Calculated properties

## Cs1 S2 Sc1(11-20) (R3m), film 17.2 angstroms in thickness
PET-OMat-S (machine-learned potential) results
surface energy: 0.27 J/m²

## H1 Se2 Y1, neutral missing Y atom in a sheet, cell size N_atoms = 32
DFT (r2SCAN) results
height between the outermost atoms: 7.078 Å
mean outward shift of the defect site's first shell of neighbours: -0.401 Å
largest shift of a host atom: 1.236 Å

## Al4 La1 Y5(101) (P4/mmm), film 10.5 angstroms in thickness
HSE12 results
work function: 3.51 eV

## Mo1 W2 (Cmmm), neutral missing Mo atom, cell size N_atoms = 24
DFT (r2SCAN) results
mean outward shift of the defect site's first shell of neighbours: -0.026 Å
largest shift of a host atom: 0.029 Å

## ordered RbCl0.8I0.2(100) (I4/mmm), film 9.6 angstroms in thickness
SG4 results
electron affinity: 1.34 eV

## In2GaAl3As6 (P1), Zn substituting for Al (site 2 of 3), 1 in 12
DFT (LDA) results
remark: doubtful: it includes the strain energy of another functional's geometry
substitution energy: 1.09 eV

## ordered Cd0.5Zn0.5O (P1)
DFT (r2SCAN) results
lattice constant a: 3.373 Å
lattice constant b: 5.877 Å
lattice constant c: 5.966 Å
density: 6.240 g/cm³
mean distance to the nearest neighbour: 2.029 Å
mean distance from Zn to its 4 nearest neighbours: 1.984 Å

## Nb1 Rh1 (P4/mmm)
HSE03 results
density of states within about 0.4 eV of the Fermi level: 0.759 states/eV per atom

## Al3 Cu1 Ge2 Mg3(10-10) (P-62m), film 11.6 angstroms in thickness
AM05 results
work function: 3.56 eV

## Al2 As1 Ga4 N3 P2 (R3)
MS1 results
remark: doubtful: it includes the strain energy of another functional's geometry
formation energy: -0.36 eV per atom

## Sc1 Zn2 Zr1(110) (Fm-3m), film 4.7 angstroms in thickness
DFT-PBEsol results
work function: 3.56 eV

## orthorhombic platinum monosilicide, Be at the Pt position, 1-in-16 replacement
rMS-RPBEl results
density of states within about 0.4 eV of the Fermi level: 0.237 states/eV per atom

## Hf1 Mo1 O6 Zr1 (P1)
hybrid DFT (HSE06) results
largest spin moment on one atom: 1.730 μB

## Ti1 W3(010) (Immm), film 4.4 angstroms in thickness
DFT (LDA) results
work function: 4.79 eV

## Pd1 Sb1 Ti6 (Pm-3)
DFT (r2SCAN) results
density of states within about 0.4 eV of the Fermi level: 1.062 states/eV per atom

## Co1 Ge1 Zr1(001) (Pnma), film 14.3 angstroms in thickness
DFT-PBEsol results
surface energy: 2.63 J/m²

## Ag3 Co2 Cu1 Sn2 (R-3m)
hybrid DFT (HSE06) results
remark: doubtful
spin polarisation near the Fermi level: -11.56 %
largest spin moment on one atom: 1.989 μB

## cesium bisulfide(101) (I4/m), film 18.0 angstroms in thickness
AM05 results
remark: doubtful: it includes the strain energy of another functional's geometry
surface energy: 0.17 J/m²

## Cs1 Pd1 Rb1 S2 (Imm2)
r²SCAN+SOC results
hole mass (harmonic mean over directions): 1.310 m_e

## Al1 Ru3 Sc2(100) (Cmmm), film 10.8 angstroms in thickness
MS-B86bl results
density of states within about 0.2 eV of the Fermi level: 0.924 states/eV per atom

## At3 Cs1 K2(10-10) (P-3m1), film 18.1 angstroms in thickness
DFT-PBEsol results
electron affinity: 2.24 eV

## F1 Nb1 O3 Rb2, (100) thin film, around 10 Å in thickness
vdW-DF3-opt1 results
ionization energy: 3.97 eV

## In2AlAsSb2 (P3m1), Si substituting for Al (next to 4 Sb), 25% Si
PBE0 results
remark: doubtful: the moment doesn't fit the electron count, so bands are partly filled on this k-mesh
calculated gap between filled and empty levels: 0.000 eV
net spin moment of the cell: 0.778 μB
largest spin moment on one atom: 0.155 μB

## Cs2PbPdCl6 (Fm-3m), Cu substituting for Pd, 1 in 4
PET-OMat-S (machine-learned potential) results
substitution energy: -0.43 eV

## Fe4 P2 Zr1 (P4_2/mnm), O at the P position, 1-in-8 replacement
DFT-PBEsol results
density of states within about 0.4 eV of the Fermi level: 1.017 states/eV per atom
spin polarisation near the Fermi level: 2.60 %
net spin moment of the cell: 4.817 μB
largest spin moment on one atom: 1.001 μB

## Cu1 O5 Ti2 (C2/c), neutral interstitial Ti, cell size N_atoms = 32
r²SCAN+D3(BJ)-ATM results
net spin moment of the cell: 0.000 μB
largest spin moment on one atom: 0.000 μB

## Au1 Nb1 Rh1(110) (I4mm), film 11.9 angstroms in thickness
DFT (LDA) results
remark: doubtful: it includes the strain energy of another functional's geometry
surface energy: 1.88 J/m²

## N5 Nb3 Ti2 (I4/mmm)
DFT-PBEsol results
density of states within about 0.2 eV of the Fermi level: 0.438 states/eV per atom

## Ba2Ir3O8 (C2/m), (110) surface, 5.6 Å film
DFT-PBEsol results
calculated band gap: 0.00 eV

## As1 Ga3 P2 (P3m1), Al at the Ga position (site 2 of 6), 1-in-24 replacement
DFT (r2SCAN) results
lattice constant a: 3.893 Å
lattice constant c: 19.26 Å
mean distance from the doped site to its 4 nearest neighbours: 2.398 Å
change in volume per atom: 0.059 %

## Cu1 In1 Pd4(100) (C2/m), film 12.5 angstroms in thickness
DFT-PBEsol results
work function: 4.59 eV

## Nb7 Rh6 (R-3m)
SevenNet-0 (machine-learned potential) results
lowest optical phonon at the zone centre (negative if imaginary): 52.55 cm⁻¹